Computed values

[r2SCAN] Fr2I5Tl3 (space group #12), neutral V_Tl center (5-fold site), 30-atom cell: calculated widest gap in the density of states around EF = 3.218 eV, calculated ε(lowest unoccupied) − ε(highest occupied) = 0.000 eV
[HSE06] Cd4CsP3 (space group #123), Te_P center (4-fold site), 1 in 12: calculated widest gap in the density of states around EF = 0.730 eV, calculated ε(lowest unoccupied) − ε(highest occupied) = 0.000 eV